Formula  Space group  System  Functional  Result
V4GaGe  P4/mmm, #123  silicon substituting for germanium (Si_Ge), site fraction 1/4  DFT-PBEsol  density of states N(E) averaged over approximately EF ± 0.4 eV 0.782 states/eV per atom
Fe2NiAs  I4/mmm, #139  tin substituting for arsenic (Sn_As), site fraction 1/9  r2SCAN+rVV10  density of states N(E) averaged over approximately EF ± 0.4 eV 0.420 states/eV per atom; spin polarization near the Fermi level -17.11 %; total spin magnetic moment of the cell 52.64 Bohr magnetons; largest on-site spin moment 2.891 Bohr magnetons